Calculated properties

At the PBEsol level, Li2MnCl4 [I-42m] (+0.8% biaxial strain in the (001) plane) shows a maximum spin magnetic moment on a single atom of 4.331 μ_B, a magnetocrystalline anisotropy per atom (positive favours an easy axis over an easy plane) of -0.002 meV per atom, a magnetocrystalline anisotropy energy density (positive for an easy axis) of -0.016 MJ/m³, an orbital magnetic moment μ_L of the most magnetic species of 0.003 μ_B, a ΔE vs. the undeformed cell of 0.016 meV per atom and an average in-plane normal stress (+ tensile, − compressive) of 0.074 GPa.
According to PBEsol+DMFT, tetragonal CrB [I41/amd] (at 15 GPa) has a max. long-lived d moment (PM state) of 0.116 μ_B, a largest equal-time local magnetic moment of any d shell of 1.842 μ_B and a ratio of the quasiparticle effective mass to the band mass of 1.215.